| crystal | symmetry | theory | result |
|---|---|---|---|
| trigonal Mo₄W₅ | P-3m1, trigonal | DFT (r2SCAN) | density 15.24 g/cm³; mean distance to the nearest neighbour 2.729 Å; lattice constant a 4.474 Å; lattice constant c 8.191 Å; mean distance from the Mo site to its 14 nearest neighbours 2.918 Å |
| rhombohedral Sc₂SeTe | R-3m, rhombohedral | DFT (r2SCAN) | density 5.386 g/cm³; mean distance to the nearest neighbour 2.769 Å; lattice constant a 4.000 Å; lattice constant c 19.79 Å; mean distance from the Te site to its 6 nearest neighbours 3.000 Å |